compound & system & functional & remark & result \\
\hline
p(2×2) buckled-dimer reconstruction of clean Si(100) & band of the N-C stretch of CH2 bonded to C and N (mixed with the C-C stretch of CH3 bonded to C; the lower in wavenumber of 2 such; 2 modes per cell) at the reacting site after the step Hf(NEtMe)4 → Hf(NEtMe)3* + NEtMe*, 1.2 nm² cell & r²SCAN+rVV10 & not checked against measurements; the product may have lower forms & surface-normal component of the infrared intensity per cell 6.1 km/mol \\
Ru(0001) covered by a quarter monolayer of hcp-hollow O in a (2×2) structure & band of the rock of CH3 bonded to C (mixed with the wag of CH2 bonded to C and Zn; the 2nd highest in wavenumber of 4 such; 2 modes per cell) at the reacting site after the step ZnEt2 → ZnEt* + Et*, 1.0 nm² cell & r²SCAN+rVV10 & not checked against measurements; the product may have lower forms & surface-normal component of the infrared intensity per cell 28 km/mol \\
hydroxylated hexagonal La2O3(0001), with 10.0 OH per nm² & band of the antisymmetric C-H stretch of CH3 bonded to Si (6 modes per cell) at the reacting site after the step O-H* + SiMe3(NMe2) → O-SiMe3* + HNMe2, 1.2 nm² cell & PBEsol & not checked against measurements; one of several forms of this termination; the product may have lower forms & surface-normal component of the infrared intensity per cell 20 km/mol \\
a-SiO₂ with 4.1 surface OH sites per nm² & band of the rock of CH3 bonded to C (mixed with the rock of CH2 bonded to C and O; the highest in wavenumber of 3 such; one mode per cell) at the reacting site after the step O-H* + SiMe3(OEt) → O-SiMe2(OEt)* + CH4, 1.5 nm² cell & rev-vdW-DF2 & not checked against measurements; one small patch, and a learned potential made the glass; the product may have lower forms & surface-normal component of the infrared intensity per cell 6.7 km/mol \\
hydroxylated (1̄11)-oriented monoclinic HfO₂ surface with 2.3 × 10¹⁴ terminal and 2.3 × 10¹⁴ bridging OH per cm² & band of the Hf-Cl stretch of Cl bonded to Hf (mixed with the skeletal bend at Hf bonded to two Cl and three O; 2 modes per cell) at the reacting site before the step (O)2HfCl2* + H2O → (O)2HfCl(OH)* + HCl (earlier: HfCl4 binds at O-H and loses Cl as HCl, then the grafted group loses Cl as HCl to another O-H), 1.3 nm² cell & rev-vdW-DF2 & not checked against measurements; less sure, as it couples to atoms that were held & surface-normal component of the infrared intensity per cell 33 km/mol \\
bare (111)-oriented Ir & band of the rock of CH2 bonded to two C (mixed with the rock of CH3 bonded to C; the higher in wavenumber of 2 such; one mode per cell) at the reacting site after the step Ru(EtCp)2 → C14H17Ru* + H* (Ru(EtCp)2 dissociates at a C-H bond of an ethyl's CH3), 1.0 nm² cell & r²SCAN+rVV10 & not checked against measurements; the product may have lower forms & surface-normal component of the infrared intensity per cell 0.0 km/mol \\
H-terminated Ge(111) (one H per surface Ge atom) & band of the Ge-H stretch of GeH bonded to three Ge (5 modes per cell) at the reacting site before the step Ge-H* + SiMe3(NMe2) → Ge-SiMe3* + HNMe2, 1.2 nm² cell & rev-vdW-DF2 & not checked against measurements & surface-normal component of the infrared intensity per cell 120 km/mol \\
hydroxylated anatase TiO₂(001), with 4.7 terminal OH per nm² & band of the bend of OH bonded to Ti (mixed with the torsion of OH bonded to Ti; the highest in wavenumber of 4 such; 2 modes per cell), 1.3 nm² cell & rev-vdW-DF2 & not checked against measurements; the real surface's full reconstruction is left out & surface-normal component of the infrared intensity per cell 87 km/mol \\
β-Si₃N₄(0001) surface terminated with 6.0 NH₂ and 6.0 NH per nm² & band of the antisymmetric N-H stretch of NH2 bonded to Si (one mode per cell) at the reacting site after the step N-H* + Hf(NMe2)4 → N-Hf(NMe2)3* + HNMe2, 1.5 nm² cell & r²SCAN+rVV10 & not checked against measurements; the product may have lower forms & surface-normal component of the infrared intensity per cell 0.7 km/mol \\
hydroxylated α-Al2O3(0001), with 15.3 bridging OH per nm² & band of the bend of CH bonded to two C and Ru (the 4th highest in wavenumber of 5 such; 2 modes per cell) at the reacting site after the step O-H* + Ru(EtCp)2 → O-Ru(EtCp)* + EtCpH, 1.4 nm² cell & PBEsol & not checked against measurements; the product may have lower forms & surface-normal component of the infrared intensity per cell 4.6 km/mol \\
bare (110)-oriented Mo & band of the rock of CH3 bonded to Mo and Si (the 2nd highest in wavenumber of 3 such; 2 modes per cell) at the reacting site after the step SiMe3(NMe2) → SiMe3* + NMe2*, 1.1 nm² cell & rev-vdW-DF2 & not checked against measurements; the product may have lower forms & surface-normal component of the infrared intensity per cell 0.1 km/mol \\
a-InGaZnO₄ with 6.9 surface OH sites per nm² & band of the O-H stretch of OH bonded to Ga and Mo (one mode per cell) at the reacting site before the step O-H* + O-MoO2Cl* → (O)2MoO2* + HCl (earlier: MoO2Cl2 binds at O-H and loses Cl as HCl), 1.2 nm² cell & PBEsol & not checked against measurements; one small patch, and a learned potential made the glass & surface-normal component of the infrared intensity per cell 18 km/mol \\
bare (111)-oriented Rh & band of the symmetric Rh-O stretch of O bonded to three Rh (one mode per cell) at the reacting site after the step OMe* → O* + CH3* (earlier: OMe is adsorbed alone), 1.0 nm² cell & r²SCAN+rVV10 & not checked against measurements; the product may have lower forms & surface-normal component of the infrared intensity per cell 4.9 km/mol \\
AlN(101̄0) surface with each top-layer Al capped by one NH₂ and each top-layer N by one H & band of the Al-N stretch of NH2 bonded to Al and Hf (2 modes per cell) at the reacting site after the step N-H* + N-Hf(NH2)3* → (N)2Hf(NH2)2* + NH3 (earlier: HfCl4 binds at N-H and loses Cl as HCl, then NH3 replaces the grafted group's Cl with NH2, releasing HCl (three times)), 0.9 nm² cell & PBEsol & not checked against measurements; the product may have lower forms; rough, from few k-points & in-plane infrared intensity Ix + Iy per cell 320 km/mol \\